DFT results

Q: What does r²SCAN give for an interstitial B atom (B_i) in Mo2C in #60 (lowest-energy site, B coordinated by 6 Mo and 2 C)?
A: The B vibrational energy ħω (lowest of three modes, frozen host lattice) is 78 meV, the ħω_2 of B in the frozen host (ω1 ≤ ω2 ≤ ω3) is 81 meV and the highest of the three localised-mode energies of boron (frozen host) is 82 meV.